1. rutile IrO2, substitutional Li impurity at the Ir site, 1 in 8: r²SCAN+SOC density of states within about 0.4 eV of the Fermi level 0.439 states/eV per atom
2. Au6CuIn2(110) surface (P4_2/mnm, #136), 12.5 Å film: BEEF-vdW work function 4.90 eV